First-principles data

1. BaPd2Au in R-3m: PET-OMAD-S (machine-learned potential) heat of formation -0.5 eV atom⁻¹
2. (101)-oriented RbCaCl₃ surface in P4/mbm, No. 127, 4.4 Å slab: PET-MAD-S 1.6 (machine-learned potential) surface energy 0.2 J/m2
3. ZnHfN₂ in I4̄2d, No. 122: r²SCAN average volume per atom 13 Å³/atom
4. ordered In₀.₅Al₀.₅Sb in R3m, No. 160, lead at the indium position, biaxially strained by -1% in the (0001) plane ({111} in cubic notation), substituted fraction 1/7: GGA-PBEsol a-axis lattice constant 4.440 Å, c 22.38 Å, ⟨dNN⟩ (dopant site, 4-fold coordination) 2.909 Å, atomic volume change ΔΩ/Ω0 1.375 %
5. wolframite-type InVO₄ in P2/c, No. 13, hydrogen at the oxygen position (4-fold site), 1-in-32 replacement: r²SCAN+D3(BJ) (remark: doubtful: it includes the strain energy of another functional's geometry) substitution energy E_sub 3.4 eV
6. Pb5SnS6 in C2/m, neutral Pb vacancy (site 3 of 3), 36-atom cell, from the pure elements: N12 (remark: doubtful: it includes the strain energy of another functional's geometry) formation enthalpy 1.6 eV
7. Sr₂RuCoO₆ in C2/m, No. 12, neutral missing ruthenium atom, simulation box of 40 atoms: r²SCAN mean density of states in a window of roughly ±0.4 eV centred on EF 0.299 states/eV per atom, spin polarization near the Fermi level 58.41 %, M_tot per cell 20 Bohr magnetons
8. (010)-oriented ScZrGa₄ surface in Imm2, No. 44, 13.1 Å slab: PET-OMAD-S (machine-learned potential) surface energy 1.5 J/m2